Calculated properties

| compound | symmetry | system | method | calculated Eg [eV] | measured |
|---|---|---|---|---|---|
| GaLaNi4 | Cmmm, #65 | - | DFT-r2SCAN | 0.00 | - |
| GaH4Li | Cc, #9 | - | DFT-HSE06 | 6.49 | - |
| CoPS | P21/c, #14 | - | DFT-HSE06 | 1.32 | CoPS (pyrite-type derivative, tetragonal): band gap = 0.4 eV (298 K) |
| Cs2PdBrCl4 | P4/mmm | - | HSEsol | 0.00 | - |
| CuNaO2 | Cmcm, #63 | - | DFT-HSE06 | 2.45 | - |
| Na2ZnAc2S5 | P63mc | - | r2SCAN+rVV10 | 2.20 | - |
| As2SSe | P1, #1 | - | DFT-HSE06 | 1.28 | - |
| NaTlSe2 | I-42d | - | DFT-HSE06 | 1.49 | - |
| Br2Cs2I5Tl3 | Amm2, #38 | - | DFT-HSE06 | 1.23 | - |
| Ge2IrLa2Rh | P-4m2, #115 | - | DFT-r2SCAN | 0.00 | - |
| BaCaN4Ti2 | P4mm, #99 | - | DFT-HSE06 | 1.88 | - |
| C3Na2O6 | P-1, #2 | - | PBE0 | 6.20 | - |
| Pb3AlF9·H2O | P-1, #2 | - | G0W0 with spin-orbit coupling | 7.38 | - |
| Sc2ZrCl4 | P21/m | start: r²SCAN | GW (G0W0@r2SCAN) | 0.84 | - |
| K2NiP2 | Cmcm, #63 | - | DFT-HSE06 | 1.85 | - |
| I2Li6S4Si | P21, #4 | - | DFT-HSE06 | 4.88 | - |